Computed values

EuRhF6 (Fm-3m)
functional: r2SCAN
Eu 5d orbital occupancy per atom: 0.9
VBM-referenced center of mass of the occupied Eu 5d partial DOS: -4.53 eV
Eu 4f orbital occupancy per atom: 6.2
VBM-referenced center of mass of the occupied Eu 4f partial DOS: -1.12 eV
Rh 4d orbital occupancy per atom: 6.9
VBM-referenced center of mass of the occupied Rh 4d partial DOS: -2.02 eV

Pb7Br2F12 (P-6)
functional: r2SCAN
Pb 6s orbital occupancy per atom: 1.9
VBM-referenced center of mass of the occupied Pb 6s partial DOS: -4.89 eV
Pb 6p orbital occupancy per atom: 0.7
VBM-referenced center of mass of the occupied Pb 6p partial DOS: -3.34 eV
Br 4p orbital occupancy per atom: 5.4
VBM-referenced center of mass of the occupied Br 4p partial DOS: -0.87 eV

Sc5Zr (Cm)
functional: r2SCAN
Sc 3d orbital occupancy per atom: 1.8
centre of gravity of the occupied Sc 3d states with respect to the Fermi energy: -0.92 eV
Zr 4d orbital occupancy per atom: 3.3
centre of gravity of the occupied Zr 4d states with respect to the Fermi energy: -1.01 eV

SrLa2AlO (P4/mmm)
functional: r2SCAN+rVV10
O 2p orbital occupancy per atom: 4.9
centre of gravity of the occupied O 2p states with respect to the Fermi energy: -5.33 eV

La2Mg4PdAu (Amm2)
functional: r2SCAN
La 5d orbital occupancy per atom: 2.7
centre of gravity of the occupied La 5d states with respect to the Fermi energy: -1.75 eV
La 4f orbital occupancy per atom: 0.2
centre of gravity of the occupied La 4f states with respect to the Fermi energy: -1.47 eV
Pd 4d orbital occupancy per atom: 9.5
centre of gravity of the occupied Pd 4d states with respect to the Fermi energy: -3.35 eV

Sr3Ce2UAs6 (C2/m)
functional: r2SCAN+rVV10
Ce 5d orbital occupancy per atom: 2.1
Ce 4f orbital occupancy per atom: 1.0
centre of gravity of the occupied Ce 4f states with respect to the Fermi energy: -0.49 eV
U 6d orbital occupancy per atom: 2.7
U 5f orbital occupancy per atom: 2.8
centre of gravity of the occupied U 5f states with respect to the Fermi energy: -0.91 eV

C9H5CrNO4 (P21/c)
functional: r2SCAN+rVV10
N 2p orbital occupancy per atom: 3.5
VBM-referenced center of mass of the occupied N 2p partial DOS: -5.46 eV
H 1s orbital occupancy per atom: 0.7
VBM-referenced center of mass of the occupied H 1s partial DOS: -6.65 eV
Cr 3d orbital occupancy per atom: 5.1
VBM-referenced center of mass of the occupied Cr 3d partial DOS: -1.80 eV

TbCu(SO4)(OH)3 (Pnma)
functional: r2SCAN+U
Tb 5d orbital occupancy per atom: 1.1
VBM-referenced center of mass of the occupied Tb 5d partial DOS: -4.37 eV
Cu 3d orbital occupancy per atom: 9.2
VBM-referenced center of mass of the occupied Cu 3d partial DOS: -3.22 eV
H 1s orbital occupancy per atom: 0.3
VBM-referenced center of mass of the occupied H 1s partial DOS: -6.25 eV

Ni8Si2As (Immm)
functional: r2SCAN
Ni 3d orbital occupancy per atom: 8.9
centre of gravity of the occupied Ni 3d states with respect to the Fermi energy: -2.15 eV
Si 3p orbital occupancy per atom: 3.2
centre of gravity of the occupied Si 3p states with respect to the Fermi energy: -4.88 eV
As 4s orbital occupancy per atom: 1.6
centre of gravity of the occupied As 4s states with respect to the Fermi energy: -12.95 eV

CaLaPtAu (F-43m)
functional: r2SCAN
La 5d orbital occupancy per atom: 2.5
centre of gravity of the occupied La 5d states with respect to the Fermi energy: -2.64 eV
La 4f orbital occupancy per atom: 0.2
centre of gravity of the occupied La 4f states with respect to the Fermi energy: -2.63 eV
Pt 5d orbital occupancy per atom: 9.2
centre of gravity of the occupied Pt 5d states with respect to the Fermi energy: -2.95 eV

Co4Be3B (P4/mmm)
functional: r2SCAN
Co 3d orbital occupancy per atom: 7.9
centre of gravity of the occupied Co 3d states with respect to the Fermi energy: -1.88 eV
B 2p orbital occupancy per atom: 2.5
centre of gravity of the occupied B 2p states with respect to the Fermi energy: -4.98 eV

Sc5SiSe4 (I4/m)
functional: r2SCAN
Sc 3d orbital occupancy per atom: 1.9
centre of gravity of the occupied Sc 3d states with respect to the Fermi energy: -3.16 eV
Si 3p orbital occupancy per atom: 3.4
centre of gravity of the occupied Si 3p states with respect to the Fermi energy: -2.41 eV
Se 4p orbital occupancy per atom: 4.8
centre of gravity of the occupied Se 4p states with respect to the Fermi energy: -5.00 eV